Computed values

* Ir1 Pd3 Y2 (R-3m, no. 166): PET-OMat-S (machine-learned potential) bulk elastic modulus 132 GPa
* Mo1 Nb2 Ta1 W4 (R-3m, no. 166): MACE-MPA-0 (machine-learned potential) bulk elastic modulus 299 GPa
* Al1 In4 Mg4 (Cm, no. 8): PET-OMAD-S (machine-learned potential) bulk elastic modulus 44 GPa
* L10 VPt: DFT-r2SCAN bulk elastic modulus 264 GPa
* Cd1 Ge1 Li2 Te4 (I-42m, no. 121): PET-OMat-S (machine-learned potential) bulk elastic modulus 26 GPa
* Al1 Cd3 Pt4 (I4/mmm, no. 139): DFT-HSE06 (remark: doubtful) bulk elastic modulus 163 GPa
* Sc3Ni2Cd (P4/mmm): DFT-r2SCAN bulk elastic modulus 94 GPa
* Ag1 Ir1 Ni4 (P3m1, no. 156): DFT-r2SCAN bulk elastic modulus 189 GPa
* Hg1 P1 Sb1 (R3m, no. 160): DFT-PBEsol bulk elastic modulus 26 GPa
* Nb6WSi (Pm-3), on the lattice of V6WSi: DFT-PBEsol bulk elastic modulus 472 GPa
* Ba2 Co1 Li1 N1 (P4/mmm, no. 123), at the lattice parameters of Ba$_2$CoAgN: DFT-PBEsol bulk elastic modulus 55 GPa
* Al2 N1 Zr1 (Cmmm, no. 65), at the lattice parameters of ZrTi$_2$N: DFT-PBEsol bulk elastic modulus 109 GPa
* Mo1 Pt3 (P6$_3$/mmc, no. 194): DFT-HSE06 bulk elastic modulus 297 GPa
* Ag2 Ba1 Si1 Zn1 (Imm2, no. 44): DFT-PBEsol bulk elastic modulus 63 GPa
* I1 Ni1 O6 Rb1 (P312, no. 149), at the lattice parameters of KNiO$_6$I: DFT-PBEsol bulk elastic modulus 77 GPa
* Cl4 Cs1 In2 Tl1 (P2/m, no. 10), at the lattice parameters of RbTlIn$_2$Cl$_4$: DFT-PBEsol bulk elastic modulus 26 GPa
* Ge1 W1 (P4/nmm, no. 129): DFT-PBEsol bulk elastic modulus 219 GPa
* MgAgZn2S4 (Ama2): DFT-r2SCAN bulk elastic modulus 68 GPa
* MnNi2Co (I4/mmm): SevenNet-l3i5 (machine-learned potential) bulk elastic modulus 180 GPa
* Hf1 Ir1 Ni1 (Cmcm, no. 63): DFT-r2SCAN bulk elastic modulus 216 GPa
* La6As2SbBi3 (C2/m): PET-MAD-S 1.6 (machine-learned potential) bulk elastic modulus 47 GPa
* Ga1 Pt4 Y4 (C2/m, no. 12): SevenNet-0 (machine-learned potential) bulk elastic modulus 104 GPa
* B2 N1 P1 (Pmn2$_1$, no. 31): DFT-r2SCAN bulk elastic modulus 229 GPa
* Pd2B (P63/mmc): DFT-r2SCAN bulk elastic modulus 174 GPa